First-principles data

* Si<sub>0.58</sub>Ca<sub>0.42</sub>O<sub>1.189</sub>N<sub>0.261</sub> glass: r2SCAN with HSE06's shift (remark: a learned potential made the glass) calculated Tauc-plot optical bandgap 5.57 eV, n(633 nm) 1.700
* Zr<sub>0.64</sub>Y<sub>0.36</sub>O<sub>1.61</sub>N<sub>0.14</sub> glass: r2SCAN with HSE06's shift (remark: a learned potential made the glass) calculated Tauc-plot optical bandgap 4.00 eV, n(633 nm) 2.173
* As<sub>23</sub>Sb<sub>19</sub>Ge<sub>17</sub>Te<sub>41</sub> glass: r2SCAN with HSE06's shift (remark: a learned potential made the glass; this method failed a lab check: Tauc gap, between like materials) calculated Tauc-plot optical bandgap 0.552 eV
* 84.3HfO<sub>2</sub>-8.1Y<sub>2</sub>O<sub>3</sub>-7.6ZrO<sub>2</sub> glass (mol%): r2SCAN with HSE06's shift (remark: a learned potential made the glass) calculated Tauc-plot optical bandgap 5.42 eV, n(633 nm) 2.053
* Ge<sub>18</sub>Ga<sub>16</sub>Te<sub>35</sub>S<sub>31</sub> glass: r2SCAN with HSE06's shift (remark: a learned potential made the glass; this method failed a lab check: Tauc gap, between like materials) calculated Tauc-plot optical bandgap 0.906 eV
* 29.1Y<sub>2</sub>O<sub>3</sub>-28.3La<sub>2</sub>O<sub>3</sub>-42.5HfO<sub>2</sub> glass (mol%): r2SCAN with HSE06's shift (remark: a learned potential made the glass) calculated Tauc-plot optical bandgap 5.32 eV, n(633 nm) 2.052
* 36ZrO<sub>2</sub>-31.5SiO<sub>2</sub>-12.4La<sub>2</sub>O<sub>3</sub>-20.2HfO<sub>2</sub> glass (mol%): r2SCAN with HSE06's shift (remark: a learned potential made the glass) calculated Tauc-plot optical bandgap 5.54 eV, n(633 nm) 1.951
* 60Ta<sub>2</sub>O<sub>5</sub>-22.4TiO<sub>2</sub>-17.6HfO<sub>2</sub> glass (mol%): r2SCAN with HSE06's shift (remark: a learned potential made the glass) calculated Tauc-plot optical bandgap 4.52 eV, n(633 nm) 2.153
* amorphous Al59Zr26Hf10Y5 oxynitride with 46% N: r2SCAN with HSE06's shift (remark: a learned potential made the glass) calculated Tauc-plot optical bandgap 3.64 eV, n(633 nm) 2.191
* 82.1SiO<sub>2</sub>-12.6ZrO<sub>2</sub>-5.3Y<sub>2</sub>O<sub>3</sub> glass (mol%): r2SCAN with HSE06's shift (remark: a learned potential made the glass) calculated Tauc-plot optical bandgap 5.83 eV, n(633 nm) 1.604
* 88.9SiO<sub>2</sub>-7.8P<sub>2</sub>O<sub>5</sub>-3.3Al<sub>2</sub>O<sub>3</sub> glass (mol%): r2SCAN with HSE06's shift (remark: a learned potential made the glass) calculated Tauc-plot optical bandgap 7.51 eV, n(633 nm) 1.476
* 57.7Al<sub>2</sub>O<sub>3</sub>-26HfO<sub>2</sub>-11.4ZrO<sub>2</sub>-4.9Y<sub>2</sub>O<sub>3</sub> glass (mol%): r2SCAN with HSE06's shift (remark: a learned potential made the glass) calculated Tauc-plot optical bandgap 5.74 eV, n(633 nm) 1.823